DFT results

r2SCAN predicts that the (001) surface of ZnH2Se2O8 (P21/c) (ending in O over H, O (out of SeO), Se (out of SeO), O and O) has an E − E_VBM of occupied surface states of 0.40 eV and a mean in-plane tensile surface stress of 0.2 N/m.